Simulation summary

With rev-vdW-DF2, we obtain for InAuCuPd (#47) a density of states within about 0.2 eV of the Fermi level of 0.379 states/eV per atom and a mean Fermi velocity of 7.454 10⁵ m/s. With MS-B86bl, we obtain for InFe<sub>4</sub>Ti (#216) (remark: doubtful) a density of states within about 0.2 eV of the Fermi level of 0.606 states/eV per atom, a spin polarisation near the Fermi level of 9.43 % and a largest spin moment on one atom of 2.100 μB. With GGA-PBEsol, we obtain for Co<sub>8</sub>Nb (#139) (in the NbRu<sub>8</sub> lattice) a density of states within about 0.2 eV of the Fermi level of 1.361 states/eV per atom, a spin polarisation near the Fermi level of -67.65 % and a largest spin moment on one atom of 1.676 μB. With r²SCAN, we obtain for InVNbC (#164) a density of states within about 0.2 eV of the Fermi level of 0.595 states/eV per atom, a shear modulus (Hill average) of 100.6 GPa, a Young's modulus (Hill average) of 249.0 GPa, an elastic constant C11 of 285.9 GPa, an elastic constant C12 of 76.75 GPa and an elastic constant C13 of 106.0 GPa.